DFT results

At the GGA-PBEsol level, In4As3N (Pm-3m) (remark: doubtful: the cell and its end members may not have kept one structure) shows an enthalpy of mixing ΔH_mix from the Fm-3m end members InN and InAs of 275.2 meV atom⁻¹.
At the DFT-LDA level, cubic AsIn4N3 (Pm-3m) (remark: doubtful: it includes the strain energy of another functional's geometry) shows an enthalpy of mixing ΔH_mix from the Fm-3m end members InN and InAs of 407.1 meV atom⁻¹.